Simulation summary

We ran binary-encounter-Bethe (BEB) theory on G0W0 levels//ωB97X-D3(BJ) on gaseous BMe (name: methylboron) (remark: this method missed its lab check) and found that its maximum total electron ionization cross section σ_max is 5.44 Å². We ran binary-encounter-Bethe (BEB) theory on G0W0 levels//ωB97X-D3(BJ) on gaseous Rh(NH2)(chd) (name: amido(1,3-cyclohexadiene)rhodium) (remark: not checked against measurements) and found that its maximum total electron ionization cross section σ_max is 26.5 Å² and its electron energy at the ionization cross section maximum is 72 eV.